Simulation summary

Tb3GeCoSe7 (P63) by GGA-PBE -> cell length a 10.09 angstrom, c-axis lattice parameter 6.407 angstrom
zinc-blende ScN (F-43m) by GGA-PBE -> calculated E_gap 2.42 eV; vs measured: ScN (Fm-3m): band gap 0.9 eV
InGaAlSb₃ (Imm2, No. 44), +2% biaxial strain in the (100) plane by PET-OMat-S (machine-learned potential) -> E(ε) − E(0) 6.679 meV per atom, average in-plane normal stress (+ tensile, − compressive) 1.641 GPa
Sr2TiSnO6 (I4/m), -4.5% biaxial strain in the (100) plane, other dimensions held by WC -> calculated minimum direct band gap 3.703 eV
Ge₁₅Si (Pm, No. 6), at 3 GPa by PBE0 -> calculated E_gap 1.45 eV
MgZn5Se6 (Cm) by GGA-PBE -> volume 24.2 Å³ per atom
NaAlTe₂ (P3m1, No. 156) by BLYP -> calculated E_gap 0.00 eV
SrSnS₃ (Pnma, No. 62), +1.5% uniaxial strain along [100] by PBE+D3(BJ) -> m_e* 0.55 m₀